{"compound": "C10H15CuN3O4", "space_group": "P-1", "method": "DFT-HSE06", "calculated minimum direct band gap [eV]": 3.36}
{"compound": "Ir5Zn2GeB2", "space_group": "P4/mbm", "method": "DFT-r2SCAN", "average imaginary part of the interband relative permittivity (800–2500 nm)": 25}
{"compound": "Nb2Fe3Sn", "space_group": "P6_3/mmc", "method": "DFT-r2SCAN", "color coordinate L*": 79, "redness (a*)": -1, "CIELAB b*": 3, "CIELAB chroma C*": 4}
{"compound": "Sr3TaN3", "space_group": "P63/m", "method": "r²SCAN shifted to the HSE06 gap", "n(E ⊥ c) at 589 nm": 2.77, "refractive index along the c axis at 589 nm": 1.58}
{"compound": "AlSiS3", "space_group": "P-31m", "method": "r²SCAN+rVV10", "energy above hull (E_hull) [meV per atom]": 47, "cohesive energy of the solid [eV per atom]": 4.48, "mass per unit volume [g/cm³]": 2.56}
{"compound": "Nb3Se4", "space_group": "C2/m", "method": "DFT-r2SCAN", "magnetic moment [μB per atom]": 0.00}
{"compound": "Ba2PN3", "space_group": "Cmcm", "method": "DFT-r2SCAN", "electron effective mass along the b axis [m_e]": 0.55, "m_e* along a [m_e]": 0.67, "m_e* along c [m_e]": 0.91}
{"compound": "C12H12N2O2S2Zn", "space_group": "Fdd2", "method": "r²SCAN+rVV10", "electron effective mass m* [m_e]": 7.40}